DFT (r2SCAN) run on tetragonal Fe2NiB(231) slab [I-4, #82] finished: γ_surf = 2.54 J/m²